First-principles data

Calculations on an O atom (bonded to 2 In and 1 Ga; 2.68 Å from the defect) at interstitial H (charge -1; as a hydroxyl; nearest metals Ga at 2.4 Å, Zn at 2.6 Å, Ga at 2.6 Å, In at 2.7 Å and In at 2.9 Å) in a-InGaZnO₄ model prepared by cooling at 3 K/ps with r²SCAN (remark: such values missed their lab check; a learned potential made the glass; metals trap two of the electrons, and in HSE06 such forms are almost never as stable as charge +1; includes a lasting rearrangement of the glass) yield a quadrupole coupling C_Q of ¹⁷O of 5.29 MHz and a field-gradient asymmetry η of 0.32.